DFT results

We ran r²SCAN+rVV10 on the reaction SiMe2(NMe2)2 → C6H17N2Si* + H* (by C-H scission; SiMe2(NMe2)2 = bis(dimethylamino)dimethylsilane) on Ru (0001), bare (1.01 nm² cell) (remark: not checked against measurements) and found that its reaction energy (from the separated reactants to the adsorbed products, with the surface annealed) is -2.75 eV.